MnP2O7 (P21) / r2SCAN+U / square root of the a-axis mean-square displacement of O at 298 K 0.093 Å / root-mean-square displacement of oxygen atoms along b at 298 K 0.086 Å / rms thermal displacement of O atoms parallel to c at 298 K 0.097 Å
Li3Ca2USe6 (C2/m) / r²SCAN (remark: without LO-TO splitting) / maximum zone-center phonon frequency (no LO-TO splitting) 267 1/cm
BaMo3O10 (P21/c), electrons in the conduction band / r2SCAN + spin-orbit coupling / Seebeck coefficient α for a doping density of 1e+18/cm³ at 600 K -703 μV K⁻¹ / Seebeck coefficient α for a doping density of 1e+19/cm³ at 600 K -505 μV K⁻¹ / Seebeck coefficient α for a doping density of 1e+20/cm³ at 600 K -307 μV K⁻¹ / Seebeck coefficient α for a doping density of 1e+21/cm³ at 600 K -108 μV K⁻¹
pyrite-type MgTe2 / r2SCAN + spin-orbit coupling / undoped Seebeck coefficient at 900 K 381 μV K⁻¹
Sc2S3 (P-3m1), at T = 600 K / r2SCAN+rVV10 / cubic-to-harmonic force ratio in percent at classical thermal displacements 26 / percentage of the inverse lifetime of heat-carrying phonons due to four-phonon collisions 10 / percentage contribution of tunneling to thermal conductivity 4
NaLa(CO3)2 (Pmc21) / r²SCAN (remark: signs depend on the cell's orientation) / piezoelectric coefficient d15 -3.0 pC/N / piezoelectric coefficient d24 0.8 pC/N / piezoelectric coefficient d31 -1.5 pC/N / piezoelectric coefficient d32 0.3 pC/N / piezoelectric coefficient d33 1.5 pC/N
AgCd2AlTe4 (I-42m) / r2SCAN+rVV10 / single-axis rms displacement u_rms (Ag, 298 K) 0.177 Å / single-axis rms displacement u_rms (Cd, 298 K) 0.152 Å / single-axis rms displacement u_rms (Al, 298 K) 0.122 Å / single-axis rms displacement u_rms (Te, 298 K) 0.129 Å
RbSm2CuS4 (Cmcm) / r²SCAN / single-axis rms displacement u_rms (Rb, 298 K) 0.123 Å / single-axis rms displacement u_rms (Sm, 298 K) 0.086 Å / single-axis rms displacement u_rms (Cu, 298 K) 0.115 Å / single-axis rms displacement u_rms (S, 298 K) 0.093 Å